Calculated properties

compound & system & method & remark & calculated Eg (counting any defect levels) [eV] \\
\hline
cerium-doped wurtzite ZnO (4.17% of the cation sites) with 4.17% compensating cation vacancies & zero external stress, random alloy modelled by one Zn44Ce2O48 SQS & HSE & this method missed its lab check & 2.66 \\